First-principles data

[r²SCAN+rVV10] a free-standing (100) film of 8 cation layers cut from tetragonal (P42/nmc) HfO2, indexed on a 3.6 × 3.6 × 5.2 Å cell, bare (remark: not checked against measurements; the film left that phase as it relaxed, and what it became depends on the search): excess stress per surface in the direction of the 5.16 Å cell edge (positive values tensile) = -7.76 N/m, surface excess stress per side of the slab, at right angles to the 5.16 Å cell axis (negative if compressive) = 10.72 N/m, excess shear stress per face along the 5.16 Å cell edge (absolute value) = 0.04 N/m